At the r²SCAN+rVV10 level, atomic F adsorbed on TiN(111), with a full layer of NH in the places of the next N (coverage 1.08 per nm²) (remark: an idealized termination; a bond of the surface opens) shows a minimum F-Ti distance between adsorbate F and surface Ti of 1.78 Å.